First-principles data

Sb₃AsS₆ [P2₁/m], substitutional Bi on the S site (site 3 of 6), substituted fraction x = 1/24 | HSE06+D3(BJ) (remark: doubtful: it includes the strain energy of another functional's geometry) | energy of substitution: 1.7 eV
B₆C [R-3m], substitutional Zn on the B site (next to 1 C), substituted fraction x = 1/48 | r2SCAN+SOC | energy of substitution: 3.8 eV
Zn₃Cs₂S₄ [Ibam], substitutional Ga on the Zn site (site 2 of 2), substituted fraction x = 1/12 | PET-OMat-S+D3(BJ) (machine-learned potential) | energy of substitution: 0.5 eV
SrAl [Cmcm], Cd substituting for Al (4-fold site), 1 in 16 | SCAN+rVV10 (remark: doubtful: it includes the strain energy of another functional's geometry) | energy of substitution: -0.3 eV
Bi₂GeO₅ [Cm], substitutional Cl on the O site (site 3 of 4), substituted fraction x = 1/20 | DFT-LDA (remark: doubtful: it includes the strain energy of another functional's geometry) | energy of substitution: 1.8 eV
GaIn₅As₅Sb [Cm], substitutional Te on the As site (site 1 of 5), substituted fraction x = 1/15 | PET-OMAD-S (machine-learned potential) | energy of substitution: -0.1 eV
CaAl2O4 [P21/m], Ni substituting for Ca, 1 in 4 | r2SCAN+rVV10 | energy of substitution: 6.0 eV
Sr3NBi [P63/mmc], P substituting for N, 1 in 6 | optPBE-vdW (remark: doubtful: it includes the strain energy of another functional's geometry) | energy of substitution: 0.7 eV